* Pt7PdGeSi7 [No. 6]: SevenNet-0 (machine-learned potential) G_Hill 20.48 GPa, Young's modulus E in the Hill approximation 58.56 GPa, ν_VRH 0.430, polycrystalline longitudinal elastic wave velocity vl 3.789 km/s, transverse sound velocity vt of the polycrystalline aggregate 1.330 km/s, Debye temperature from elastic constants 180.1 K
* Cd5S4Te [No. 160]: PET-MAD-S 1.6 (machine-learned potential) G_Hill 15.30 GPa, Young's modulus E in the Hill approximation 41.98 GPa, elastic constant C11 80.61 GPa, elastic constant C12 44.08 GPa, elastic constant C13 39.34 GPa, elastic constant C33 84.46 GPa
* 2H-WSSe [P63mc]: MACE-MPA-0+D3(BJ) (machine-learned potential) G_Hill 42.47 GPa, Young's modulus E in the Hill approximation 103.0 GPa, elastic constant C11 213.8 GPa, elastic constant C12 39.87 GPa, elastic constant C13 17.67 GPa, elastic constant C33 60.53 GPa
* SnBrI [No. 156]: DFT (LDA) G_Hill 8.70 GPa, Young's modulus E in the Hill approximation 22.62 GPa, elastic constant C11 35.53 GPa, elastic constant C12 12.46 GPa, elastic constant C13 12.91 GPa
* GaB3P4 [No. 215]: AM05 G_Hill 112.0 GPa, Young's modulus E in the Hill approximation 264.3 GPa, elastic constant C11 257.1 GPa, elastic constant C12 78.19 GPa, elastic constant C44 130.1 GPa
* 21R-SiC [R3m]: DFT-PBE G_Hill 185.7 GPa, Young's modulus E in the Hill approximation 431.7 GPa, elastic constant C11 483.1 GPa, elastic constant C12 105.2 GPa, elastic constant C13 52.14 GPa [experiment: SiC (hexagonal (α)): shear modulus 192 GPa (ceramic, 293 K, high purity, hot-pressed powder); SiC (phase not stated): Young's modulus 480 GPa (whisker)]
* GaScO3 [No. 167]: MACE-MPA-0 (machine-learned potential) G_Hill 65.36 GPa, Young's modulus E in the Hill approximation 168.9 GPa, elastic constant C11 282.3 GPa, elastic constant C12 136.3 GPa, elastic constant C13 80.32 GPa, elastic constant C33 149.2 GPa
* Si3N4 [No. 227], at the lattice parameters of Ge3N4: PET-OMat-S (machine-learned potential) G_Hill 141.1 GPa, Young's modulus E in the Hill approximation 298.0 GPa, elastic constant C11 222.5 GPa, elastic constant C12 56.54 GPa, elastic constant C44 201.3 GPa, ν_VRH 0.056 [experiment: unstrained Si3N4 (phase not stated): shear modulus 122.2 GPa (ceramic, resonance), Young's modulus 304 GPa (300 K), Poisson's ratio 0.24 (298 K)]
* InB3Al2N6 [P3m1]: SevenNet-0 (machine-learned potential) G_Hill 77.45 GPa, Young's modulus E in the Hill approximation 205.1 GPa, elastic constant C11 269.8 GPa, elastic constant C12 154.7 GPa, elastic constant C13 102.9 GPa, elastic constant C33 525.5 GPa
* Al2PSb [P-4m2]: DFT-PBEsol G_Hill 35.67 GPa, Young's modulus E in the Hill approximation 90.96 GPa, elastic constant C11 123.4 GPa, elastic constant C12 28.83 GPa, elastic constant C13 50.68 GPa
* Ti2SiGeO8 [Imm2]: SevenNet-0+D3(BJ) (machine-learned potential) G_Hill 115.1 GPa, Young's modulus E in the Hill approximation 297.3 GPa, ν_VRH 0.291, polycrystalline longitudinal elastic wave velocity vl 9.141 km/s, transverse sound velocity vt of the polycrystalline aggregate 4.960 km/s, Debye temperature from elastic constants 775.4 K
* Mg6ZnSe7 [No. 166]: MACE-MPA-0 (machine-learned potential) G_Hill 37.86 GPa, Young's modulus E in the Hill approximation 94.52 GPa, elastic constant C11 115.3 GPa, elastic constant C12 38.41 GPa, elastic constant C13 34.26 GPa, elastic constant C33 118.9 GPa
* B12PbGe [No. 123]: PET-MAD-S 1.6 (machine-learned potential) G_Hill 53.31 GPa, Young's modulus E in the Hill approximation 142.9 GPa, elastic constant C11 369.7 GPa, elastic constant C12 43.66 GPa, elastic constant C13 39.26 GPa, elastic constant C33 363.4 GPa
* Cd4SeTe3 [No. 123]: PET-OMat-S (machine-learned potential) G_Hill 22.30 GPa, Young's modulus E in the Hill approximation 57.58 GPa, elastic constant C11 74.88 GPa, elastic constant C12 36.99 GPa, elastic constant C13 26.41 GPa, elastic constant C33 83.71 GPa
* Sn5Ge2Si5 [No. 25]: PET-MAD-S 1.6 (machine-learned potential) G_Hill 32.21 GPa, Young's modulus E in the Hill approximation 81.89 GPa, ν_VRH 0.271, Vickers hardness predicted by an empirical model 4.863 GPa, polycrystalline longitudinal elastic wave velocity vl 4.720 km/s, transverse sound velocity vt of the polycrystalline aggregate 2.644 km/s
* InGa3Te4 [No. 156], at the lattice parameters of InGa3Se4: PBE+D3(BJ) (remark: doubtful) G_Hill 28.68 GPa, Young's modulus E in the Hill approximation 75.75 GPa, elastic constant C11 112.0 GPa, elastic constant C12 53.60 GPa, elastic constant C13 46.25 GPa, elastic constant C33 117.5 GPa